Zn2NiCo [P4/mmm, no. 123] was studied in TM, where its density of states within about 0.2 eV of the Fermi energy equals 0.477 states/eV per atom, its average Fermi velocity equals 4.450 10⁵ m/s, its electron spin polarization in an energy window around E_F equals -39.45 % and its largest atomic spin magnetic moment equals 1.301 Bohr magnetons.